Simulation summary

DFT-PBEsol gives NaBrF2 (P63/mmc) a lowest optical phonon at the zone centre (negative if imaginary) of -32.53 cm⁻¹, a mean electronic relative permittivity of 2.439 and a long-wavelength refractive index (mean over directions) of 1.562.
SOGGA predicts that rhombohedral Y2Se3 (R-3c) has a lowest optical phonon at the zone centre (negative if imaginary) of 48.13 cm⁻¹, a mean electronic relative permittivity of 7.573, a long-wavelength refractive index (mean over directions) of 2.752 and a birefringence (extraordinary less ordinary index) of 0.007.
DFT-r2SCAN predicts that cubic SnCu4Ni (F-43m) has a lowest optical phonon at the zone centre (negative if imaginary) of 39.27 cm⁻¹.
PET-MAD-S 1.6 (machine-learned potential) predicts that L10 AlTi has a lowest optical phonon at the zone centre (negative if imaginary) of 293.9 cm⁻¹.
DFT-HSE06 gives tetragonal Cd2OTe (I-42d) a lowest optical phonon at the zone centre (negative if imaginary) of 44.97 cm⁻¹.
MACE-MPA-0 (machine-learned potential) predicts that Ag2CoSn (P63/mmc) has a lowest optical phonon at the zone centre (negative if imaginary) of 58.83 cm⁻¹.
DFT-HSE06 gives TiCuGeSi (P4/nmm) a lowest optical phonon at the zone centre (negative if imaginary) of 100.7 cm⁻¹.
DFT (LDA) predicts that GaAlPSb (Pmc21) has a lowest optical phonon at the zone centre (negative if imaginary) of 52.54 cm⁻¹.
GFN1-xTB (tight binding) predicts that trigonal AlInP2 (P3m1) has a lowest optical phonon at the zone centre (negative if imaginary) of 53.99 cm⁻¹.
MACE-MPA-0 (machine-learned potential) predicts that orthorhombic Ni2Mo (Cmcm) (on the lattice of MoRh2) has a lowest optical phonon at the zone centre (negative if imaginary) of 75.71 cm⁻¹.
PET-OMat-S (machine-learned potential) gives orthorhombic Cu2CaGeS4 (I222) a lowest optical phonon at the zone centre (negative if imaginary) of 59.08 cm⁻¹.
DFT-HSE06 gives monoclinic Pb5SrSe6 (C2/m) a lowest optical phonon at the zone centre (negative if imaginary) of 35.65 cm⁻¹.